Calculated properties

With r2SCAN, we obtain for MgCN2 (R-3m) an average electronic contribution to the dielectric constant of 3.20, an average total dielectric constant (electronic + ionic) of 8.0, an average polar optical phonon energy ħω_po of 72 meV and a mean energy of the phonon modes ⟨Eph⟩ of 74 meV.
Calculations on Li4Ga3Si3O12Br (P-43n, no. 218) with r2SCAN yield a vibrational free energy at 50 K of 83 meV/atom, a vibrational free energy at 100 K of 81 meV/atom, a vibrational free energy at 200 K of 73 meV/atom, a vibrational free energy at 298 K of 59 meV/atom, a vibrational free energy at 600 K of -18 meV/atom and a vibrational free energy at 1000 K of -173 meV/atom.
With HSE06 with spin–orbit coupling, we obtain for holes in Sn3F8 (P21/c) a Seebeck coefficient at 300 K and a carrier concentration of 1e+18 cm⁻³ of 684 μV/K, a Seebeck coefficient at 300 K and a carrier concentration of 1e+19 cm⁻³ of 486 μV/K, a Seebeck coefficient at 300 K and a carrier concentration of 1e+20 cm⁻³ of 290 μV/K and a Seebeck coefficient at 300 K and a carrier concentration of 1e+21 cm⁻³ of 106 μV/K.
With r2SCAN+U+rVV10, we obtain for ZnCr2F12 (P-1, no. 2) (remark: without LO-TO splitting) a maximum zone-center phonon frequency (no LO-TO splitting) of 774 cm^-1.